First-principles data

We ran r2SCAN+D3(BJ) on a two-dimensional crystal of orthorhombic TiZrHf2N4Br4 (Fmm2) (2 ML) (remark: doubtful) and found that its electron affinity is 5.18 eV. When the (100) surface of GeSiO4 (C2) (4.2 Å film) is calculated with LAK, the electron affinity is 3.62 eV.